First-principles data

Within DFT-PBEsol, a neutral Ge-on-Au antisite (next to 1 Au and 2 Ge) in Au3Ba2Ge (space group Pmm2) (24-atom supercell) is found to have an electronic DOS in a window of about ±0.4 eV centered on the Fermi energy of 0.513 states/eV per atom.

Within DFT-HSE06, the (110) AsBiSe surface (space group Pnma) (slab thickness = 8.7 Å) is found to have a calculated bandgap energy of 1.4 eV.

A freestanding sheet of S2Se6Sn3Ti (space group Cm) (layer count 2) was studied in rVV10, where its work function equals 6.0 eV.

Within DFT (LDA), Cu substituting for Al (11-fold site) in Ni6ZnAl8 (space group R-3) (1 in 16) (remark: doubtful: it includes the strain energy of another functional's geometry) is found to have a substitutional energy of 1.4 eV.

Be substituting for Mg in MgZnSi2P4 (space group I-4) (1 in 5) was studied in DFT-HSE06, where its calculated largest energy gap near the Fermi level equals 2.022 eV and its calculated gap between the highest occupied and lowest unoccupied levels equals 2.022 eV.

AlAsIn4Sb4 (space group Imm2) was studied in DFT-HSE06, where its calculated largest energy gap near the Fermi level equals 0.499 eV and its calculated gap between the highest occupied and lowest unoccupied levels equals 0.499 eV.

The (100) surface of K2HOBr (space group P21/m) (12.6 Å film) was studied in DFT-HSE06, where its electron affinity χ equals 0.8 eV.

Sb substituting for Ge (4-fold site) in Ba2Au4ZnGe3 (space group P-4m2) (16.7% Sb) was studied in optB88-vdW, where its electronic DOS in a window of about ±0.4 eV centered on the Fermi energy equals 0.447 states/eV per atom.

Within HSE12, a neutral In-on-La antisite in In8IrLa2 (space group P4/mmm) (33-atom supercell) is found to have an electronic DOS in a window of about ±0.4 eV centered on the Fermi energy of 0.330 states/eV per atom.

The (110) surface of HfZrMoIr (space group F-43m) (11.5 Å film) was studied in MACE-MPA-0 (machine-learned potential), where its specific surface energy equals 2.2 J m⁻².

Within r²SCAN+D3(BJ), a sheet of CaHI (space group P4/nmm) (3 layers) is found to have an energy of cleavage of 0.2 J m⁻².

the (100) rutile O2Ru surface (slab thickness = 4.5 Å) was studied in DFT-r2SCAN, where its electronic DOS in a window of about ±0.2 eV centered on the Fermi energy equals 0.858 states/eV per atom.

A freestanding sheet of Mo2ReS4Se2 (space group Cm) (1L) was studied in rev-vdW-DF2, where its formation enthalpy equals -0.6 eV atom⁻¹.

Within r²SCAN+SOC, a neutral vacancy on the Ti sublattice (site 3 of 3) in Ge2Si2Ti3V (space group Pmmm) (32-atom supercell) is found to have an electronic DOS in a window of about ±0.4 eV centered on the Fermi energy of 0.609 states/eV per atom.

Within DFT-HSE06, the (100) Ca2Ga2Sr surface (space group P4/mbm) (slab thickness = 12.3 Å) is found to have a calculated bandgap energy of 0.0 eV.

Within DFT-r2SCAN, Co substituting for Fe in CaRuFeSi2 (space group I-4m2) (1 in 5) is found to have a substitutional energy of -2.1 eV.

the (110) Ag2AlLa8 surface (space group C2/m) (slab thickness = 9.8 Å) was studied in DFT-PBEsol, where its electronic DOS in a window of about ±0.2 eV centered on the Fermi energy equals 1.366 states/eV per atom.

the (11-20) CoCu2Ni surface (space group R-3m) (slab thickness = 4.9 Å) was studied in DFT-HSE06, where its calculated bandgap energy equals 0.0 eV.

the (100) Cu2In2Sb surface (space group C2/m) (slab thickness = 12.9 Å) was studied in optB86b-vdW, where its work function equals 4.2 eV.

Within DFT-r2SCAN, a neutral Y-on-Fe antisite in Y3Fe4Si4 (space group I-43m) (33-atom cell, from the pure elements) is found to have a formation energy E_f of 2.9 eV.

the (100) BCuSc surface (space group Cmcm) (slab thickness = 5.1 Å) was studied in DFT (LDA) (remark: doubtful: it includes the strain energy of another functional's geometry), where its specific surface energy equals 2.5 J m⁻².

Au5Pd5Sr2 (space group Pmmm) was studied in r²SCAN+SOC, where its electronic DOS in a window of about ±0.4 eV centered on the Fermi energy equals 0.438 states/eV per atom.

the (111) Al2BRh6 surface (space group Fm-3m) (slab thickness = 9.0 Å) was studied in r²SCAN+SOC, where its specific surface energy equals 2.0 J m⁻².

Within DFT (LDA), As substituting for C in RbC2O2 (space group P-1) (1 in 12) is found to have a total magnetic moment per cell of 1 Bohr magnetons and a maximum spin magnetic moment on a single atom of 0.215 Bohr magnetons.